| formula | system | functional | remark | result |
|---|---|---|---|---|
| model SiOCH: methylated a-SiO2, 2.8 Si-CH3 nm⁻², 1.4 OH nm⁻² | reaction [C4H9O3P]H* + Hf(NMe2)4 → [C4H9O3P]Hf(NMe2)3* + HNMe2 (Hf(NMe2)4 = tetrakis(dimethylamido)hafnium) at a full inhibitor layer of butylphosphonic acid (bound by BuPO3H2 + OH* → PC4H10O3* + H2O; 0.7 per nm²), 1.45 nm² supercell, gas pressure 10 Pa | transition-state theory on rev-vdW-DF2//r2SCAN+rVV10 | not checked against measurements; from a constrained structure, not a true saddle; one patch of a glass that a learned potential made; the slab may have a lower form; with estimated vibrations | log10 of the net rate per site in s⁻¹, ignoring competing reactions (150 °C) 4.0; log10 of the net rate per site in s⁻¹, ignoring competing reactions (250 °C) 2.6; log10 of the net rate per site in s⁻¹, ignoring competing reactions (350 °C) 1.4 |
| a-Si3N4 slab terminated by NH2 (4.3 nm⁻²) and NH (4.3 nm⁻²) | reaction N-H* + AlMe3 → N-AlMe2* + CH4 (AlMe3 = trimethylaluminium), 1.16 nm² supercell, gas pressure 10 Pa | transition-state theory on rev-vdW-DF2//r2SCAN+rVV10 | this method missed its lab check on sticking probabilities; its edge-sharing tetrahedra may be unusually reactive; one patch of a glass that a learned potential made; the slab has a lower form | log10 of the net rate per site in s⁻¹, ignoring competing reactions (150 °C) 2.4; log10 of the net rate per site in s⁻¹, ignoring competing reactions (250 °C) 2.8; log10 of the net rate per site in s⁻¹, ignoring competing reactions (350 °C) 2.0; log10 of the net rate per site in s⁻¹, ignoring competing reactions (450 °C) 1.5 |